Calculated properties

At the LDA level, Al substituting for In (next to 3 Cu and 7 Ni) in Ni5Cu3In4 (#10) (1 in 8) (remark: doubtful: it includes the strain energy of another functional's geometry) shows an energy of substitution of -1.44 eV. At the PBEsol level, Cd substituting for Mg in Ba3Mg2Al7 (#12) (1 in 6) shows an energy of substitution of -0.14 eV. According to r²SCAN+rVV10, Ga substituting for Ge (next to 3 Si and 1 Sn) in SnGe2Si5 (Pm) (1 in 8) has an energy of substitution of 0.40 eV. At the SOGGA level, Zn substituting for Al (next to 6 Al and 8 Cu) in CoCu3Al4 (P4/mmm) (1 in 16) (remark: doubtful: it includes the strain energy of another functional's geometry) shows an energy of substitution of -0.03 eV. According to HSE06, Mg substituting for In in LaPd9In2 (#123) (1 in 4) has an energy of substitution of 0.15 eV. According to TM, In substituting for Ca in infinite-layer CaCuO2 (1 in 8) (remark: doubtful: it includes the strain energy of another functional's geometry) has an energy of substitution of 3.24 eV. At the SCAN+rVV10 level, Ta substituting for Hf in Hf3Zr3RhSb2 (#157) (1 in 9) (remark: doubtful: it includes the strain energy of another functional's geometry) shows an energy of substitution of 0.71 eV. At the PBEsol level, Hg substituting for Au in KAuC2 (#123) (1 in 8) (remark: doubtful) shows an energy of substitution of 1.13 eV. At the PET-OMat-S (machine-learned potential) level, C substituting for N (next to 3 Ti and 3 Zr) in ZrTi2VN4 (#166) (1 in 16) shows an energy of substitution of 1.69 eV. At the r²SCAN+rVV10 level, As substituting for Se (site 5 of 6) in MgCdSe2 (#156) (1 in 24) shows an energy of substitution of 3.18 eV. At the PET-MAD-S 1.6 (machine-learned potential) level, C substituting for P (site 3 of 6) in In5Al2NP6 (#1) (1 in 12) shows an energy of substitution of 2.54 eV. At the HSE06 level, N substituting for O (site 1 of 3) in Sr4Fe4O11 (#65) (1 in 22) (remark: not the ground state) shows an energy of substitution of 4.41 eV.